compound	system	theory	remark	result
Ge (Fd-3m) with V on 3.12% of the Ge sites (1.4×10²¹ cm⁻³)	periodic array of neutral dopants, at the undoped r2SCAN lattice, no spin-orbit coupling, conduction band edge taken at L	HSE06 on r²SCAN geometries	not checked against measurements	number of valence-band holes per acceptor 1
1.4×10²¹ cm⁻³ Mg-doped GaAlAs2 (P-4m2 host, Al-site dopant fraction 12.5%)	periodically doped ordered alloy, neutral impurities, r2SCAN cell parameters from before doping, excluding SOC	LAK on r²SCAN geometries	not checked against measurements	number of valence-band holes per acceptor 1
AlSb:Zn (F-43m, N_Zn = 2.7×10²⁰ cm⁻³, 1.56% of Al sites)	ordered neutral dopants, r2SCAN+rVV10 lattice parameters of the pristine host, spin-orbit coupling neglected	LAK on r²SCAN geometries	not checked against measurements	number of valence-band holes per acceptor 1
GaAlAs2 (P-4m2) with Zn on 3.12% of the Ga sites (3.4×10²⁰ cm⁻³)	ordered alloy, periodic array of neutral dopants, at the undoped r2SCAN lattice, no spin-orbit coupling	DFT-r2SCAN	not checked against measurements	number of valence-band holes per acceptor 1
ZnSe (F-43m) with P on 6.25% of the Se sites (1.4×10²¹ cm⁻³)	periodic array of neutral dopants, at the undoped r2SCAN lattice, no spin-orbit coupling	TASK on r²SCAN geometries	not checked against measurements	number of valence-band holes per acceptor 1
BAs:Mg (F-43m, N_Mg = 5.7×10²⁰ cm⁻³, 1.56% of B sites)	periodic dopants in charge state q = 0, undoped lattice parameters from r2SCAN, w/o SOC	LAK on r²SCAN geometries	not checked against measurements	number of valence-band holes per acceptor 1
AlSb:Cd (F-43m, N_Cd = 5.4×10²⁰ cm⁻³, 3.12% of Al sites)	ordered neutral dopants, r2SCAN+rVV10 lattice parameters of the pristine host, spin-orbit coupling neglected	LAK on r²SCAN geometries	not checked against measurements	number of valence-band holes per acceptor 1
crystalline BAs (F-43m) containing 6.25 Si_As impurities per hundred As sites (2.3×10²¹ cm⁻³)	periodic dopants in charge state q = 0, undoped lattice parameters from r2SCAN, w/o SOC	DFT-r2SCAN	not checked against measurements	number of valence-band holes per acceptor 1
2H-stacked MoS2 (P63/mmc) in which phosphorus substitutes for 1.56% of the sulfur atoms (impurity density 5.8×10²⁰ cm⁻³)	ordered uncharged dopants in a bulk layered crystal, r2SCAN+rVV10-optimized lattice of the undoped material, spin-orbit effects ignored	LAK on r²SCAN+rVV10 geometries	not checked against measurements	number of valence-band holes per acceptor 1
1.4×10²¹ cm⁻³ Cd-doped InAlP2 (P-4m2 host, In-site dopant fraction 12.5%)	periodically doped ordered alloy, neutral impurities, r2SCAN cell parameters from before doping, excluding SOC	LAK on r²SCAN geometries	not checked against measurements	number of valence-band holes per acceptor 1
crystalline Si3Ge (P-4m2) with 3.8×10²⁰ cm⁻³ of Tl impurities at 1.04% Si-site occupancy	ordered alloy host, neutral periodic dopants, site surrounded by 2 Si and 2 Ge, undoped r2SCAN lattice kept, Wyckoff site symmetry mm2, no SOC	DFT-r2SCAN	not checked against measurements; another form is close in energy, and other methods may prefer it; one dopant per cell can't show mixed charge states	number of valence-band holes per acceptor 1
crystalline InAlP2 (P-4m2) with 3.4×10²⁰ cm⁻³ of Zn impurities at 3.12% Al-site occupancy	periodically doped ordered alloy, neutral impurities, r2SCAN cell parameters from before doping, excluding SOC	TASK on r²SCAN geometries	not checked against measurements	number of valence-band holes per acceptor 1
ZnTe:Sb (F-43m, N_Sb = 5.6×10²⁰ cm⁻³, 3.12% of Te sites)	ordered neutral dopants, r2SCAN+rVV10 lattice parameters of the pristine host, spin-orbit coupling neglected	DFT-r2SCAN	not checked against measurements	number of valence-band holes per acceptor 1
γ-InSe (R3m) with As on 6.25% of the Se sites (1.1×10²¹ cm⁻³)	bulk layered crystal, periodic array of neutral dopants, site beside 3 In (in its layer's lower half, along z), at the undoped r2SCAN+rVV10 lattice, site symmetry 3m, no spin-orbit coupling	HSE06 on r²SCAN+rVV10 geometries	not checked against measurements; another form is close in energy, and other methods may prefer it	number of valence-band holes per acceptor 1
InSb:Ge (F-43m, N_Ge = 9.0×10²⁰ cm⁻³, 6.25% of Sb sites)	ordered neutral dopants, r2SCAN+rVV10 lattice parameters of the pristine host, spin-orbit coupling neglected	HSE06 on r²SCAN geometries	not checked against measurements	number of valence-band holes per acceptor 1; calculated intrinsic band gap of the host material 0.320 eV
2H-WS2 (P63/mmc) with N on 1% of the S sites (3.7×10²⁰ cm⁻³)	bulk layered crystal, periodic array of neutral dopants, at the undoped r2SCAN+rVV10 lattice, no spin-orbit coupling	TASK on r²SCAN+rVV10 geometries	not checked against measurements	number of valence-band holes per acceptor 1